[PBEsol] orthorhombic FeGe2 (Fmmm), +2% biaxial strain parallel to (110), zero out-of-plane strain: net magnetic moment = 0.0 μB per atom
[PBE+D3(BJ)] rhombohedral Sb (R-3m): density = 7.050 g/cm³, mean distance to the nearest neighbour = 3.061 Å, lattice constant a = 4.322 Å, lattice constant c = 5.320 Å, shortest distance from Sb to another atom = 3.061 Å [experimental value: Sb (A7, R-3m): density = 6.62 g/cm³]
[PBEsol] monoclinic AlSc3O6 (Cm): volume = 11 Å³ per atom
[PBE+D2] trigonal Nb2O3Se (P3m1), +3% biaxial strain parallel to (0001), zero out-of-plane strain: density of states within about 0.2 eV of the Fermi level = 0.998 states/eV per atom
[LDA] NiBN2 (P-6m2): density of states within about 0.2 eV of the Fermi level = 0.432 states/eV per atom
[WC] trigonal SnPtTe4 (P-3m1) (remark: doubtful: it includes the strain energy of another functional's geometry): formation energy = -0.2 eV per atom
[HSE06@PBE] rhombohedral Li2MgSi2O6 (R-3): calculated smallest direct gap = 5.575 eV
[PBE] rhombohedral AuIn2 (R3m), [0001] axis strained uniaxially by -0.75%: lattice constant a = 3.727 Å, lattice constant c = 18.86 Å, density = 9.367 g/cm³, mean distance to the nearest neighbour = 2.878 Å, shortest distance from In to its first shell of neighbours = 2.878 Å, longest distance from In to its first shell of neighbours = 2.879 Å [experimental value: unstrained AuIn2 (Fm-3m): density = 10.3 g/cm³]